Computed values

r²SCAN-L predicts that orthorhombic HfNW₂ (#65) has a mean density of states in a window of roughly ±0.2 eV centred on EF of 0.693 states/eV per atom and an avg. Fermi velocity vF of 3.443 10⁵ m/s. mBEEF gives trigonal AlAs₂Bi₂In₃ (#156) (constrained to the In₃AlAs₂Sb₂ lattice) a mean density of states in a window of roughly ±0.2 eV centred on EF of 0.076 states/eV per atom.